Simulation summary

transition-state theory on ωB97M-V//r2SCAN+rVV10 run on a-Si₃N₄ surface bearing 4.3 NH₂ groups and 4.3 NH groups per nm², tricarbonyl(trimethylenemethane)ruthenium adsorbed on a full inhibitor layer of HCOOH (bound by HCOOH + NH2* → CHO2* + NH3; 4.3 per nm²), less one molecule per cell,, 1.16 nm² of surface per supercell (remark: not checked against measurements; one patch of a glass that a learned potential made; the slab has a lower form; with estimated vibrations) finished: Arrhenius activation energy of molecular desorption (250 °C) = 0.57 eV, log10 of the rate constant of molecular desorption in s⁻¹ (150 °C) = 10.8, log10 of the rate constant of molecular desorption in s⁻¹ (250 °C) = 12.1, log10 of the rate constant of molecular desorption in s⁻¹ (350 °C) = 12.9
transition-state theory on r2SCAN+rVV10 run on SiOCH model surface of methylated a-SiO₂ (2.8 Si-CH₃/nm², 1.4 OH/nm²), tetraisopropoxohafnium adsorbed, 1.45 nm² of surface per supercell (remark: not checked against measurements; one patch of a glass that a learned potential made; the slab may have a lower form) finished: Arrhenius activation energy of molecular desorption (250 °C) = 1.29 eV, log10 of the prefactor of molecular desorption in s⁻¹ (250 °C) = 22.0, log10 of the rate constant of molecular desorption in s⁻¹ (150 °C) = 6.6, log10 of the rate constant of molecular desorption in s⁻¹ (250 °C) = 9.5, log10 of the rate constant of molecular desorption in s⁻¹ (350 °C) = 11.5, log10 of the rate constant of molecular desorption in s⁻¹ (450 °C) = 12.9